Within DD-PBE0 on HSE06 geometries, Mn on Ga's site next to P on N's site in wurtzite GaN (space group P63mc) (charge +1, spin 3/2, about Cs symmetry, nucleus: Mn with 3 N at 1.88 to 1.89 Å and 1 P at 2.21 Å, part of the defect and with the most spin) is found to have a N↑ − N↓ in the atom's Voronoi cell of 3.043 electrons.

C on O's site next to F on O's site in alpha-Al2O3 (space group R-3c) (charge 0, spin 1/2, about C1 symmetry, nucleus: F with 2 Al at 1.84 to 1.90 Å, part of the defect, 2.71 Å from the atom with the most spin) was studied in hybrid DFT (HSE06), where its N↑ − N↓ in the atom's Voronoi cell equals 0.002 electrons.

Li on C's site in C (space group Fd-3m) (charge 0, spin 3/2, about C3v symmetry, nucleus: C with 4 C at 1.53 to 1.55 Å, 5.3 Å from the atom with the most spin, mean of 3 alike) was studied in r2SCAN on HSE06 geometries, where its N↑ − N↓ in the atom's Voronoi cell equals 0.036 electrons.

Li on Ga's site next to Si on Ga's site in β-Ga2O3 (space group C2/m) (charge 0, spin 1/2, on the Ga site with 4 O at a mean 1.84 Å and the Ga site with 4 O at a mean 1.84 Å, about C1 symmetry, nucleus: Si with 4 O at 1.60 to 1.67 Å, part of the defect, 4.64 Å from the atom with the most spin) was studied in DD-PBE0 on HSE06 geometries, where its N↑ − N↓ in the atom's Voronoi cell equals 0.000 electrons.

Pd at the Si position in zincblende SiGe (an ordered alloy, charge -1, spin 1/2, about C1 symmetry, nucleus: Ge with 3 Si at 2.38 to 2.41 Å and 1 Pd at 2.42 Å, 2.42 Å from the atom with the most spin) was studied in DD-PBE0 on HSE06 geometries (remark: not the lowest state that a search found; the ground state is unsure; sensitive to the k-mesh), where its N↑ − N↓ in the atom's Voronoi cell equals 0.181 electrons.

Within r2SCAN on HSE06 geometries, C on O's site next to Ti on Hf's site in HfZrO4 (space group Pc) (polar orthorhombic phase, Hf and Zr in alternate (001) planes, charge -1, spin 1/2, on the O site with 2 Hf and 1 Zr at a mean 2.11 Å, about C1 symmetry, nucleus: Hf with 6 O at 2.04 to 2.27 Å and 1 C at 2.25 Å, 2.25 Å from the atom with the most spin) (remark: this charge is never the stable one) is found to have a N↑ − N↓ in the atom's Voronoi cell of 0.004 electrons.

Within r2SCAN on HSE06 geometries, Ir at the Si position in 3C-SiC (space group No. 216) (3C polytype, charge 0, spin 1/2, about Cs symmetry, nucleus: Ir with 4 C at 1.99 to 2.00 Å, part of the defect and with the most spin) (remark: probably depends on the cell's size) is found to have a N↑ − N↓ in the atom's Voronoi cell of 0.183 electrons.

Within PBEsol on HSE06 geometries, the vacancy–N complex (V_O–N_O) in cubic Y₂O₃ (space group No. 206) (charge 0, spin 1/2, about C1 symmetry, nucleus: Y with 5 O at 2.22 to 2.30 Å, with the most spin) is found to have a N↑ − N↓ in the atom's Voronoi cell of 0.223 electrons.

A vacancy of O next to a vacancy of O in hexagonal La2O3 (space group P-3m1) (charge +1, spin 1/2, on the O site with 6 La at a mean 2.73 Å and the O site with 4 La at a mean 2.39 Å, about Cs symmetry, nucleus: La with 6 O at 2.33 to 2.74 Å, 6.94 Å from the atom with the most spin) was studied in hybrid DFT (HSE06), where its N↑ − N↓ in the atom's Voronoi cell equals 0.084 electrons, its site-projected net spin of s character (PAW sphere) equals 0.002 electrons, its atomic p spin population ρp (PAW sphere) equals 0.006 electrons, its integrated d spin density inside the atomic PAW sphere equals 0.015 electrons and its f-electron spin density integrated over the atomic PAW sphere equals 0.003 electrons.

Within r2SCAN on HSE06 geometries, C on O's site next to Sc on Hf's site in monoclinic HfO2 (space group P21/c) (charge +1, spin 1, on the O site with 3 Hf at a mean 2.08 Å, about C1 symmetry, nucleus: Hf with 6 O at 2.04 to 2.27 Å and 1 C at 2.46 Å, 2.46 Å from the atom with the most spin) (remark: the ground state is unsure) is found to have a N↑ − N↓ in the atom's Voronoi cell of 0.091 electrons.

Mn at the Al position in wurtzite AlN (charge -1, spin 5/2, about C3v symmetry, nucleus: Mn with 4 N at 2.06 to 2.08 Å, part of the defect and with the most spin) was studied in hybrid DFT (HSE06), where its N↑ − N↓ in the atom's Voronoi cell equals 4.529 electrons, its site-projected net spin of s character (PAW sphere) equals 0.028 electrons, its atomic p spin population ρp (PAW sphere) equals 0.073 electrons and its integrated d spin density inside the atomic PAW sphere equals 4.270 electrons.

Within hybrid DFT (HSE06), the Nb–La complex (Nb_Zr–La_Zr) in m-ZrO₂ (charge +1, spin 1/2, about C1 symmetry, nucleus: Nb with 7 O at 1.87 to 2.30 Å, part of the defect, 4.65 Å from the atom with the most spin) (remark: a lower, rearranged state exists) is found to have a N↑ − N↓ in the atom's Voronoi cell of 0.000 electrons.

The Sn–Hf complex (Sn_Si–Hf_Si) in α-quartz SiO₂ (charge +1, spin 1/2, about C1 symmetry, nucleus: Si with 4 O at 1.61 to 1.62 Å, 4.74 Å from the atom with the most spin) was studied in r2SCAN on HSE06 geometries, where its N↑ − N↓ in the atom's Voronoi cell equals 0.000 electrons.

Within r2SCAN on HSE06 geometries, As on Ga's site next to B on Ga's site in zinc-blende GaAs (space group F-43m) (charge +1, spin 1/2, about Cs symmetry, nucleus: Ga with 4 As at 2.45 to 2.49 Å, 5.72 Å from the atom with the most spin) is found to have a N↑ − N↓ in the atom's Voronoi cell of 0.023 electrons.

Within DD-PBE0 on HSE06 geometries, the Te–Au complex (Te_Si–Au_Si) in c-Si (charge 0, spin 1/2, about Cs symmetry, nucleus: Au with 3 Si at 2.35 to 2.38 Å and 1 Te at 2.75 Å, part of the defect and with the most spin) is found to have a N↑ − N↓ in the atom's Voronoi cell of 0.182 electrons.

Ca at the Sn position in rutile SnO₂ (charge +1, spin 3/2, about Cs symmetry, nucleus: Sn with 6 O at 1.98 to 2.13 Å, 2.13 Å from the atom with the most spin) was studied in r2SCAN on HSE06 geometries (remark: the ground state is unsure), where its N↑ − N↓ in the atom's Voronoi cell equals -0.008 electrons.

Within PBEsol on HSE06 geometries, the vacancy–S complex (V_Ga–S_P) in zincblende GaP (charge -1, spin 1/2, about Cs symmetry, nucleus: Ga with 4 P at 2.33 to 2.38 Å, 2.33 Å from the atom with the most spin, mean of 2 alike) is found to have a N↑ − N↓ in the atom's Voronoi cell of 0.008 electrons.

Within hybrid DFT (HSE06), Sn at the Hf position in HfSiO₄ (space group No. 141) (charge +1, spin 1/2, about C1 symmetry, nucleus: Si with 4 O at 1.60 to 1.66 Å, 1.66 Å from the atom with the most spin) is found to have a N↑ − N↓ in the atom's Voronoi cell of -0.006 electrons, a site-projected net spin of s character (PAW sphere) of -0.003 electrons and an atomic p spin population ρp (PAW sphere) of -0.007 electrons.

The vacancy–O complex (V_In–O_P) in zincblende InP (space group No. 216) (charge -1, spin 1/2, about Cs symmetry, nucleus: In with 4 P at 2.54 to 2.58 Å, 2.55 Å from the atom with the most spin, mean of 2 alike) was studied in PBEsol on HSE06 geometries, where its N↑ − N↓ in the atom's Voronoi cell equals 0.008 electrons.

Within r2SCAN on HSE06 geometries, Rh at the Ti position in rutile (TiO₂) (charge +2, spin 3/2, about C2 symmetry, nucleus: Ti with 6 O at 1.80 to 2.19 Å, 3.07 Å from the atom with the most spin, mean of 2 alike) (remark: the ground state is unsure) is found to have a N↑ − N↓ in the atom's Voronoi cell of -0.004 electrons.

Within PBEsol on HSE06 geometries, Mg on In's site next to Mo on In's site in bixbyite In2O3 (space group Ia-3) (charge +1, spin 1/2, on the In site with 6 O at a mean 2.18 Å and the In site with 6 O at a mean 2.19 Å, about C1 symmetry, nucleus: In with 6 O at 2.12 to 2.29 Å, 3.34 Å from the atom with the most spin) is found to have a N↑ − N↓ in the atom's Voronoi cell of 0.020 electrons.